DFT results

Within DFT-r2SCAN, an O atom (neighbours Ga at 1.84 Å (which has 4 O), Ga at 2.05 Å (5 O), Zn at 2.07 Å (5 O), In at 2.30 Å (4 O); 2.94 Å from the defect) at interstitial H (charge -1; as H on metal; nearest metals In at 1.7 Å, Ga at 2.9 Å, In at 3.0 Å, In at 3.4 Å and In at 3.4 Å) in amorphous In-Ga-Zn-O (In:Ga:Zn = 3:1:2) (remark: such values missed their lab check; a learned potential made the glass; usually not the lowest form at this charge) is found to have a ¹⁷O NMR quadrupolar coupling parameter C_Q of -3.21 MHz and an electric field gradient asymmetry parameter of 0.59.
An O atom (bonded to 1 In, 1 Ga and 1 Zn; 3.96 Å from the defect) at interstitial H (charge +1; as a hydroxyl; nearest metals Zn at 2.3 Å, Zn at 2.6 Å, Zn at 2.6 Å, Zn at 2.7 Å and Ga at 2.8 Å) in amorphous InGaZnO4 (a-InGaZnO4) was studied in HSE06 on r²SCAN geometries (remark: such values missed their lab check; a learned potential made the glass), where its ¹⁷O NMR quadrupolar coupling parameter C_Q equals 5.01 MHz.
Within LAK on r²SCAN geometries, an O atom (bonded to 2 In and 1 Ga; 3.40 Å from the defect) at interstitial H (charge -1; as a hydroxyl; nearest metals Zn at 2.6 Å, Ga at 2.6 Å, Ga at 2.7 Å, In at 3.3 Å and In at 3.3 Å) in amorphous In-Ga-Zn-O (In:Ga:Zn = 1:3:2) (remark: such values missed their lab check; a learned potential made the glass; metals trap two of the electrons, and in HSE06 such forms are almost never as stable as charge +1) is found to have a ¹⁷O NMR quadrupolar coupling parameter C_Q of 3.52 MHz.
Within HSE06 on r²SCAN geometries, an O atom (bonded to 2 Ga and 1 Zn; 3.29 Å from the defect) at an O vacancy holding two H (charge +2; as one H on metal and a hydroxyl; the missing O was bonded to 2 In, 1 Ga and 1 Zn; nearest metals In at 2.1 Å, Zn at 2.2 Å, In at 2.2 Å, Ga at 2.4 Å and Ga at 3.7 Å) in amorphous In-Ga-Zn-O (In:Ga:Zn = 10:1:1) (remark: such values missed their lab check; a learned potential made the glass) is found to have a ¹⁷O NMR quadrupolar coupling parameter C_Q of 4.53 MHz.
Within LAK on r²SCAN geometries, an O atom (bonded to 1 In and 3 Zn; 2.93 Å from the defect) (the higher in coupling of 2 such) at an O vacancy holding one H (charge -1; as H on metal; the missing O was bonded to 1 In and 3 Zn; nearest metals In at 1.9 Å, Zn at 1.9 Å, Zn at 2.3 Å, Zn at 2.4 Å and Zn at 3.6 Å) in amorphous In-Zn oxide (In:Zn = 1:2) (remark: such values missed their lab check; a learned potential made the glass; it may ionize in a larger cell; metals trap two of the electrons, and in HSE06 such forms are almost never as stable as charge +1) is found to have a ¹⁷O NMR quadrupolar coupling parameter C_Q of 2.24 MHz.
An O atom (bonded to 1 Ga and 2 Zn; 3.51 Å from the defect) at interstitial H (charge -1; as a hydroxyl; nearest metals Zn at 2.5 Å, Zn at 2.5 Å, Zn at 2.6 Å, Ga at 2.7 Å and In at 2.8 Å) in amorphous In-Ga-Zn-O (In:Ga:Zn = 1:1:2) was studied in HSE06 on r²SCAN geometries (remark: such values missed their lab check; a learned potential made the glass; metals trap two of the electrons, and in HSE06 such forms are almost never as stable as charge +1; includes a lasting rearrangement of the glass), where its ¹⁷O NMR quadrupolar coupling parameter C_Q equals 4.89 MHz.
An O atom (bonded to 4 Zn at 1.91 to 2.04 Å) in Ga-Zn-O in the amorphous phase (Ga:Zn at. ratio 1:5) (defect-free quenched configuration #2) was studied in HSE06 on r²SCAN geometries (remark: such values missed their lab check; a learned potential made the glass), where its ¹⁷O NMR quadrupolar coupling parameter C_Q equals 2.15 MHz.
An O atom (bonded to 1 In, 1 Ga and 2 Zn; 2.99 Å from the defect) at an O vacancy holding one H (charge +1; as H on metal; the missing O was bonded to 1 In, 1 Ga and 2 Zn; nearest metals Ga at 1.9 Å, Zn at 2.0 Å, Zn at 2.4 Å, In at 2.8 Å and Zn at 3.6 Å) in amorphous In-Ga-Zn-O (In:Ga:Zn = 1:3:6) was studied in LAK on r²SCAN geometries (remark: such values missed their lab check; a learned potential made the glass), where its ¹⁷O NMR quadrupolar coupling parameter C_Q equals -2.03 MHz.
An O atom (bonded to 3 Ga; 3.56 Å from the defect) at interstitial H (charge -1; as H on metal; nearest metals Ga at 1.6 Å, Zn at 2.1 Å, Ga at 2.7 Å, Ga at 3.1 Å and Ga at 3.2 Å) in amorphous In-Ga-Zn-O (In:Ga:Zn = 1:2:1) was studied in HSE06 on r²SCAN geometries (remark: such values missed their lab check; a learned potential made the glass; usually not the lowest form at this charge; includes a lasting rearrangement of the glass), where its ¹⁷O NMR quadrupolar coupling parameter C_Q equals 5.51 MHz.
Within DFT-r2SCAN, an O atom (bonded to 3 In and 1 Zn; 3.49 Å from the defect) at interstitial H (charge +1; as a hydroxyl; nearest metals Zn at 2.3 Å, In at 2.6 Å, In at 2.7 Å, In at 2.8 Å and In at 2.8 Å) in amorphous In-Zn oxide (In:Zn = 2:1) (remark: such values missed their lab check; a learned potential made the glass) is found to have a ¹⁷O NMR quadrupolar coupling parameter C_Q of -2.75 MHz and an electric field gradient asymmetry parameter of 0.70.
An O atom (bonded to 4 In; 3.20 Å from the defect) at interstitial H (charge +1; as a hydroxyl; nearest metals In at 2.5 Å, In at 2.7 Å, In at 2.8 Å, In at 2.8 Å and In at 2.9 Å) in In-Zn-O in the amorphous phase (In:Zn at. ratio 5:1) was studied in DFT-r2SCAN (remark: such values missed their lab check; a learned potential made the glass), where its ¹⁷O NMR quadrupolar coupling parameter C_Q equals -1.32 MHz and its electric field gradient asymmetry parameter equals 0.61.
Within LAK on r²SCAN geometries, an O atom (bonded to 1 In, 1 Ga and 1 Zn at 1.81 to 2.07 Å) in amorphous In-Ga-Zn-O (In:Ga:Zn = 2:2:1) (defect-free quenched configuration #4) (remark: such values missed their lab check; a learned potential made the glass) is found to have a ¹⁷O NMR quadrupolar coupling parameter C_Q of -4.56 MHz.
An O atom (bonded to 3 Ga; 2.46 Å from the defect) at interstitial H (charge +1; as a hydroxyl; nearest metals Ga at 2.3 Å, Ga at 2.4 Å, Ga at 2.4 Å, Ga at 2.8 Å and Ga at 3.0 Å) in amorphous Ga2O3 was studied in DFT-r2SCAN (remark: such values missed their lab check; a learned potential made the glass), where its ¹⁷O NMR quadrupolar coupling parameter C_Q equals 5.68 MHz and its electric field gradient asymmetry parameter equals 0.41.
Within HSE06 on r²SCAN geometries, an O atom (bonded to 3 Ga at 1.86 to 1.90 Å) in amorphous Ga-Zn oxide (Ga:Zn = 2:1) (defect-free, quenched sample 1) (remark: such values missed their lab check; a learned potential made the glass) is found to have a ¹⁷O NMR quadrupolar coupling parameter C_Q of 5.17 MHz.
Within HSE06 on r²SCAN geometries, an O atom (bonded to 2 In and 1 Zn; 2.82 Å from the defect) at an O vacancy (charge +2; the missing O was bonded to 3 In and 2 Zn; nearest metals In at 2.0 Å, In at 2.4 Å, Zn at 2.5 Å, Zn at 2.7 Å and In at 2.7 Å) in In-Zn-O in the amorphous phase (In:Zn at. ratio 1:1) (remark: such values missed their lab check; a learned potential made the glass) is found to have a ¹⁷O NMR quadrupolar coupling parameter C_Q of 4.02 MHz.
An O atom (bonded to 3 In and 1 Zn at 2.12 to 2.26 Å) in amorphous In-Ga-Zn-O (In:Ga:Zn = 4:2:3) (defect-free quenched configuration #4) was studied in LAK on r²SCAN geometries (remark: such values missed their lab check; a learned potential made the glass), where its ¹⁷O NMR quadrupolar coupling parameter C_Q equals -3.26 MHz.